Simulation summary

When the Sr_Zr defect in monoclinic zirconium(IV) oxide in P21/c, #14 (charge -1, spin 1/2, about C1 symmetry, nucleus: Zr with 7 O at 2.05 to 2.26 Å, 6.83 Å from the atom with the most spin) is calculated with DD-PBE0 on HSE06 geometries (remark: this charge is never the stable one; the isotropic part is numerically unsure by about 3 MHz; the isotropic part lacks core polarization), the ⁹¹Zr isotropic hyperfine coupling constant is -1.72 MHz.